Calculations on O at the [1-10] Σ11 (332) symmetric tilt grain boundary in bcc Mo (substituting for Mo 0.9 Å from the boundary plane, one solute atom per 0.93 nm²) with DFT-r2SCAN (remark: this method missed its lab check; the solute relaxes over 1 Å off that site) yield an energy change on moving the solute from an interstitial site in bulk Mo to the segregation site of -1.14 eV. Calculations on B at the coincidence boundary between Mo (110) and TiN (001) (most stable interstitial site, one solute atom per 0.84 nm², matched at 12:10 surface cells, rotated by 26.2°, TiN strained by -1.9% and -4.1%) with DFT-r2SCAN (remark: not checked against measurements; an idealized interface, with no sites tried inside the TiN) yield an energy change on moving the solute from an interstitial site in bulk Mo to the segregation site of -4.03 eV. Calculations on H at the Mo(110)/N-terminated wurtzite AlN(000-1) coincidence interface (substituting for Mo 1.9 Å from the interface plane, one solute atom per 0.84 nm², matched at 6:5 surface cells, rotated by 19.5°, AlN strained by 1.4% and -0.6%) with DFT-r2SCAN (remark: not checked against measurements; an idealized interface, with no sites tried inside the AlN; the solute relaxes over 1 Å off that site) yield an energy change on moving the solute from an interstitial site in bulk Mo to the segregation site of -0.26 eV. With DFT-r2SCAN, we obtain for boron segregated at the Mo(110)∥Si-terminated 3C-SiC(111) coincidence interface (substituting for Mo 3.6 Å from the interface plane, one solute atom per 0.84 nm², matched at 6:5 surface cells, rotated by 19.5°, SiC strained by 2.3% and 0.2%) (remark: not checked against measurements; an idealized interface, with no sites tried inside the SiC) an energy change on moving the solute from an interstitial site in bulk Mo to the segregation site of -1.44 eV. Calculations on interfacial H in the Mo(110)/Si3N4(0001) coincidence interface (beta polymorph of Si3N4) (one solute atom per 1.05 nm², matched at 15:2 surface cells, rotated by 19.5°, Si3N4 strained by 3.6% and 1.5%) with RPBE (remark: not checked against measurements; an idealized interface, with no sites tried inside the Si3N4) yield an energy change on moving the solute from an interstitial site in bulk Mo to the most stable segregation site of -1.02 eV. Calculations on B at the Mo/TaN coincidence phase boundary, (110) plane of Mo against the Ta-terminated (0001) plane of WC-type TaN (substituting for Mo 0.8 Å from the interface plane, one solute atom per 1.05 nm², matched at 15:14 surface cells, rotated by 0.4°, TaN strained by 1.4% and -0.7%) with DFT-r2SCAN (remark: not checked against measurements; an idealized interface, with no sites tried inside the TaN) yield an energy change on moving the solute from an interstitial site in bulk Mo to the segregation site of -0.46 eV. With DFT-r2SCAN, we obtain for N segregant at the O-terminated Mo(110)/SiO2(0001) coincidence interface (SiO2 as α-quartz) (most stable interstitial site, one solute atom per 1.19 nm², matched at 17:6 surface cells, rotated by 4.7°, SiO2 strained by -0.9% and -4.3%) (remark: not checked against measurements; an idealized interface, with no sites tried inside the SiO2; the partner has distorted) an energy change on moving the solute from an interstitial site in bulk Mo to the segregation site of -1.70 eV.